Simulation summary

| crystal | system | theory | remark | result |
|---|---|---|---|---|
| adsorbate-free Mo(110) surface | ordered monolayer of the carboxylic acid C9H18O2 (R-COOH → RCOO* + ½ H2, R = octyl), 4.77 molecules/nm², 1 per cell | BEEF-vdW on rev-vdW-DF2 geometries | not checked against measurements; a carboxylate has bent over, and binds through its carbon too | grafting energy per molecule from the vapour onto the ungrafted surface (favourable when negative) -2.15 eV |
| bare m-ZrO2(-111) surface | ordered monolayer of the thiol C18H38S (R-SH → RS* + H*, R = octadecyl, H* on a surface anion), 2.25 molecules/nm², 1 per cell | BEEF-vdW on rev-vdW-DF2 geometries | not checked against measurements | grafting energy per molecule from the vapour onto the ungrafted surface (favourable when negative) -2.23 eV |
| bare Cu(111) | ordered monolayer of the sulfonic acid C12H26O3S (R-SO3H → RSO3* + ½ H2, R = dodecyl), 5.21 molecules per nm², 2 per cell | optB88-vdW on rev-vdW-DF2 geometries | not checked against measurements | grafting energy per molecule from the vapour onto the ungrafted surface (favourable when negative) -2.41 eV |
| anatase-type TiO2 with a clean exposed (101) plane | ordered monolayer of the carboxylic acid C3H6O2 (R-COOH → RCOO* + H*, R = ethyl, H* on a surface anion), 2.58 molecules/nm², 1 per cell | rev-vdW-DF2 | not checked against measurements | grafting energy per molecule from the vapour onto the ungrafted surface (favourable when negative) -1.38 eV; reaction energy per unit area relative to the uncoated surface and gas-phase molecules (negative = favorable) -3.6 eV/nm² |
| adsorbate-free Co(0001) surface | ordered monolayer of the carboxylic acid C9H18O2 (R-COOH → RCOO* + ½ H2, R = octyl), 4.76 molecules/nm², 1 per cell | optB88-vdW on rev-vdW-DF2 geometries | not checked against measurements | grafting energy per molecule from the vapour onto the ungrafted surface (favourable when negative) -2.02 eV |
| clean Cu2O(111) surface | ordered monolayer of the sulfonic acid C6H6O3S (R-SO3H → RSO3* + H*, R = phenyl, H* on a surface anion), 3.23 molecules/nm², 1 per cell | optB88-vdW on rev-vdW-DF2 geometries | not checked against measurements; a non-stoichiometric surface may be more stable; includes a rearrangement of the surface | grafting energy per molecule from the vapour onto the ungrafted surface (favourable when negative) -2.57 eV |
| adsorbate-free Ru(0001) surface | ordered monolayer of the carboxylic acid C13H23F3O2 (R-COOH → RCOO* + ½ H2, R = 12,12,12-trifluorododecyl), 3.17 molecules/nm², 1 per cell | r²SCAN+rVV10 on rev-vdW-DF2 geometries | not checked against measurements | grafting energy per molecule from the vapour onto the ungrafted surface (favourable when negative) -2.45 eV; substrate workfunction (WF) before SAM deposition 5.17 eV |
| α-Al2O3(0001) hydroxylated to 15.3 bridge-bonded OH per nm² | ordered monolayer of the silanetriol C6H8O3Si (O-H* + R-Si(OH)3 → O-Si(OH)2R* + H2O, R = phenyl), 5.11 molecules/nm², 2 per cell | r²SCAN+rVV10 on rev-vdW-DF2 geometries | not checked against measurements; the silanes aren't cross-linked | grafting energy per molecule from the vapour onto the ungrafted surface (favourable when negative) 0.28 eV |
| adsorbate-free Au(111) surface | ordered monolayer of the phosphonic acid C4H11O3P (R-PO(OH)2 → RPO3H* + ½ H2, R = butyl), 3.92 molecules/nm², 2 per cell | BEEF-vdW on rev-vdW-DF2 geometries | not checked against measurements; without the herringbone reconstruction | grafting energy per molecule from the vapour onto the ungrafted surface (favourable when negative) -0.18 eV; substrate workfunction (WF) before SAM deposition 5.39 eV |
| clean TiN(100) surface | ordered monolayer of the phosphonic acid C10H6F17O3P (R-PO(OH)2 → RPO3H* + ½ H2, R = 1H,1H,2H,2H-perfluorodecyl), 3.2 molecules/nm², 2 per cell | optB88-vdW on rev-vdW-DF2 geometries | not checked against measurements | grafting energy per molecule from the vapour onto the ungrafted surface (favourable when negative) -4.35 eV |
| bare m-HfO2(-111) surface | ordered monolayer of the amine C8H19N (R-NH2 → RNH2*, R = octyl), 2.29 molecules/nm², 1 per cell | BEEF-vdW on rev-vdW-DF2 geometries | not checked against measurements | grafting energy per molecule from the vapour onto the ungrafted surface (favourable when negative) -1.57 eV |
| bare W(110) | ordered monolayer of the thiol C11H24OS (R-SH → RS* + ½ H2, R = 11-hydroxyundecyl), 4.72 molecules per nm², 1 per cell | r²SCAN+rVV10 on rev-vdW-DF2 geometries | not checked against measurements | grafting energy per molecule from the vapour onto the ungrafted surface (favourable when negative) -3.51 eV; substrate workfunction (WF) before SAM deposition 5.02 eV |
| Si(111):H (1 H per topmost Si) | ordered monolayer of the alkene C14H25F3 (Si-H* + R-CH=CH2 → Si-CH2CH2R*, R = 12,12,12-trifluorododecyl), 3.91 molecules/nm², 2 per cell | optB88-vdW on rev-vdW-DF2 geometries | not checked against measurements | grafting energy per molecule from the vapour onto the ungrafted surface (favourable when negative) -2.81 eV |
| Ge(100)-(2×1):H with one H per dimer Ge | ordered monolayer of the alkene C8H8 (Ge-H* + R-CH=CH2 → Ge-CH2CH2R*, R = phenyl), 3.13 molecules/nm², 2 per cell | BEEF-vdW on rev-vdW-DF2 geometries | not checked against measurements | grafting energy per molecule from the vapour onto the ungrafted surface (favourable when negative) -1.18 eV |
| bare wurtzite ZnO(10-10) | ordered monolayer of the phosphonic acid C8H19O3P (R-PO(OH)2 → RPO3H* + H*, R = octyl, H* on a surface anion), 2.39 molecules per nm², 2 per cell | BEEF-vdW on rev-vdW-DF2 geometries | not checked against measurements; protons moved, so the layer isn't quite the equation's product | grafting energy per molecule from the vapour onto the ungrafted surface (favourable when negative) -3.43 eV |
| β-Si3N4(0001) terminated with 6.0 OH nm⁻² and 6.0 NH nm⁻² | ordered monolayer of the aminosilane C14H16F17NSi (O-H* + R-SiMe2(NMe2) → O-SiMe2R* + HNMe2, R = 1H,1H,2H,2H-perfluorodecyl), 2 molecules/nm², 1 per cell | optB88-vdW on rev-vdW-DF2 geometries | not checked against measurements | grafting energy per molecule from the vapour onto the ungrafted surface (favourable when negative) -1.91 eV |